Calculated properties

Compound, Symmetry, Theory, λ_dip (reflectance) [nm], dip reflectance [%]
Sr2CoAsN, P4/mmm, r2SCAN meta-GGA, 720, 27
Y5BSe4, I4/m, r2SCAN meta-GGA, 530, 21
HfIr4Sn6, I-42m, r2SCAN meta-GGA, 580, 37
Mn5AuS8, F-43m, r2SCAN meta-GGA, 550, 30
InSn3, I4/mmm, r2SCAN meta-GGA, 670, 79
Sr2MgGa3Sn4, P-4m2, r2SCAN meta-GGA, 710, 54
TaV3Ru4, R-3m, r2SCAN meta-GGA, 700, 57
YNiGaAl3, Cmcm, r2SCAN meta-GGA, 600, 55
Gd2In, P6_3/mmc, r2SCAN meta-GGA, 530, 42
SrLaCuSi3, Fmmm, r2SCAN meta-GGA, 650, 39
Co2WGa, P4/mmm, r2SCAN meta-GGA, 540, 48
Sr2Rh, Pnma, r2SCAN meta-GGA, 580, 46
La3TiP5, P6_3/mcm, r2SCAN meta-GGA, 410, 38
Zr3Pd4, R-3, r2SCAN meta-GGA, 480, 42
LuNiH4, Cmcm, r2SCAN meta-GGA, 610, 26
LuAuAl, P-62m, r2SCAN meta-GGA, 460, 47